Calculated properties

Si dangling bond with two N and one O back bonds near the Si(001)/Si2N2O interface, 3.4 Å into the amorphous Si2N2O from interface 2, total charge 0, reaction: Si-F + H2O → Si-OH + HF by RPBE (remark: one path at one site in one model; not checked against measurements) => energy of the reaction's starting structure, taking the isolated uncharged passivated site plus H2O in vacuum as zero 1.09 eV
a C dangling bond (backed by three Si) near the interface of SiO2 on the polar faces of 4H-SiC, 0.8 Å into the 4H-SiC from interface 2, the C face, (000-1), of 4H-SiC against SiO2, total charge 0, reaction: C-H + H2O → C-OH + H2 by r²SCAN (remark: one path at one site in one model; the reactants have a lower arrangement; not checked against measurements) => energy of the reaction's starting structure, taking the isolated uncharged passivated site plus H2O in vacuum as zero -0.07 eV
SiO2 on Si0.75Ge0.25(001) strained to Si, Si dangling bond (backed by two Si and one Ge, a model of the Pb1 centre) near the interface, 1.0 Å into the Si0.75Ge0.25 from interface 1, total charge 0, reaction: Si-H + H2O → Si-OH + H2 by r²SCAN+rVV10 (remark: one path at one site in one model; not checked against measurements) => energy of the reaction's starting structure, taking the isolated uncharged passivated site plus H2O in vacuum as zero -0.41 eV, transition state (TS) energy with the non-interacting neutral passivated defect and H2O gas molecule as the reference 1.64 eV
Si dangling bond with two N and one O back bonds near the Si(001)/Si4O5N2 interface, 4.1 Å into the amorphous Si4O5N2 from interface 1, total charge 0, reaction: Si-F + H2O → Si-OH + HF by HISS (remark: one path at one site in one model; an end point may not be fully relaxed; not checked against measurements) => energy of the reaction's starting structure, taking the isolated uncharged passivated site plus H2O in vacuum as zero -0.11 eV, transition state (TS) energy with the non-interacting neutral passivated defect and H2O gas molecule as the reference 1.72 eV